Formula  Symmetry  Case  Functional  Remark  Result
Al6 In1 P7  I-4m2  neutral P vacancy (VP) (site 3 of 4), 28-atom host supercell, chemical potentials taken from the elemental phases  PET-OMAD-S+D3(BJ) (machine-learned potential)  -  defect formation energy 3.6 eV
S1 Se2 Te1 Zr2  Cm  -  rVV10  -  volume 27 Å³/atom
Pt1 Se4 Te1  -  neutral Se vacancy (VSe) (next to 1 Pt and 2 Te) in a sheet, cell size N_atoms = 36  r2SCAN  -  ionization energy 5.3 eV
Ag4 In4 Se7 Te1  P1  -  HSE12s  -  calculated band gap 0.6 eV
Ge1 La8 P4 Se2 Si1  P-1  -  PET-MAD-S 1.6 (machine-learned potential)  -  energy of formation -1.7 eV/atom
Ge3 Ni1 Ti4  I4/mcm  -  PBEsol  -  net moment 0.0 μB/atom
Ag3 Mn1 O8 P2  P-1  -  PBEsol  -  largest spin moment on one atom 3.306 μB
Cu5 Ru1 Ti6(010) surface  Cmm2  6.5 Å slab  HSE06  -  density of states within about 0.2 eV of the Fermi level 0.486 states/eV per atom
As1 Pt1 Sb1  P2_1/c  -  r2SCAN  -  density of states within about 0.4 eV of the Fermi level 0.177 states/eV per atom
cubic Li2S  -  neutral H interstitial (H_i), 48-atom supercell, S-rich conditions  PET-OMat-S (machine-learned potential)  -  defect formation energy 1.9 eV
Ga3 Hf3 Sb3 Ti7  P-62m  neutral Ga antisite on the Sb site (GaSb), cell size N_atoms = 32  r2SCAN+SOC  -  density of states within about 0.4 eV of the Fermi level 0.682 states/eV per atom
Hf2GeSiO8  C2  neutral Hf vacancy (site 1 of 2), 24-atom cell, from the pure elements  PBEsol  doubtful: it relaxed to a cell whose proportions differ from the given one's by over 8%  defect formation energy 17.6 eV
As1 La1 O1 Rh1(100) surface  P4/nmm  8.2 Å slab  AM05  -  density of states within about 0.2 eV of the Fermi level 0.234 states/eV per atom
Zn2InAl2  I4/mmm  (100) surface, 7.9 Å film  r2SCAN+SOC  -  work function 4.5 eV
Au1 Bi1 Ni1 Sn1  P3m1  -  r2SCAN  -  volume 21 Å³/atom
Ba4 Bi4 Ca1 Sr3  I-42m  -  HSE06  -  calculated band gap 0.0 eV
Ag1 Ga1 Sc2  Fm-3m  neutral Sc antisite on the Ga site (ScGa), cell size N_atoms = 32  r2SCAN  -  mean outward shift of the defect site's first shell of neighbours 0.107 Å; largest shift of a host atom 0.212 Å
VMnFeGa  F-43m  (110) surface, 4.0 Å film  PBEsol+DMFT  -  largest lasting moment of a d shell in the paramagnet 3.254 μB; largest instantaneous moment of a d shell 3.478 μB
Ba1 Ge2 Ru2(010) surface  Fddd  15.7 Å slab  PET-OMat-S (machine-learned potential)  -  surface energy 1.3 J/m2
NaC  Immm  (010) surface, 16.2 Å film  WC  -  electron affinity 2.2 eV
Hg4Se3S  Pm  -  HSE06+D3(BJ)  -  mean electron mass 0.33 m_e
Y2PtTe  -  (11-20) film, about 10 Å thick (on the ordered crystal's own axes), with Sn for the outermost Pt  HSEsol+SOC  -  density of states within about 0.2 eV of the Fermi level 0.423 states/eV per atom
GdRu4Sn6  I-42m  -  MS-B86bl  -  density of states within about 0.4 eV of the Fermi level 0.576 states/eV per atom; spin polarisation near the Fermi level -1.18 %; largest spin moment on one atom 6.868 μB
NaNiO2  Pmmn  (010) surface, 4.5 Å film  optB88-vdW  -  density of states within about 0.2 eV of the Fermi level 0.568 states/eV per atom
Nb1 O4 V1(110) surface  C2/m  3.7 Å slab  PBEsol+SOC  -  density of states within about 0.2 eV of the Fermi level 0.665 states/eV per atom; largest spin moment on one atom 1.771 μB; largest orbital moment on one atom, in size 0.082 μB
Al1 B2 Ga1 P4  Cm  -  PBEsol  -  mean electron mass 0.37 m_e
D019 MoCo3  P63/mmc  W substituting for Mo, 1 in 6  PBEsol+DMFT  -  largest lasting moment of a d shell in the paramagnet 0.257 μB; largest instantaneous moment of a d shell 1.772 μB
Ba3 F3 N1(010) surface  P2_1/m  4.0 Å slab  LDA  -  ionization energy 1.9 eV
ordered Hf0.6Zr0.4Se2  -  neutral Hf antisite on the Zr site (HfZr) in a sheet, cell size N_atoms = 30  HSEsol  -  ionization energy 6.0 eV
Cu2 Ga1 Mg3 Y3  P31m  neutral Ga antisite on the Y site (GaY), cell size N_atoms = 27  PBEsol  -  density of states within about 0.4 eV of the Fermi level 0.671 states/eV per atom
C1 Hf6 N5  R-3  neutral C antisite on the N site (CN) (site 2 of 3), 48-atom host supercell, chemical potentials taken from the elemental phases  PBEsol  -  defect formation energy 2.1 eV
ScInCrF6  C2  (100) surface, 11.6 Å film  PBEsol  -  surface energy 0.3 J/m2